DFT results

## low-density amorphous InGaZnO₄ (4.75 g/cm³), Zn atom (bonded to 4 O; to 5 O without the defect; 2.50 Å from the defect) at an O vacancy (charge 0; the missing O was bonded to 1 In, 2 Ga and 1 Zn; nearest metals Ga at 1.6 Å, In at 2.1 Å, Ga at 2.2 Å, Zn at 2.5 Å and Ga at 2.9 Å)
HSE06 on r²SCAN geometries results
remark: such values missed their lab check; a learned potential made the glass
⁶⁷Zn quadrupolar coupling constant C_Q: -24.5 MHz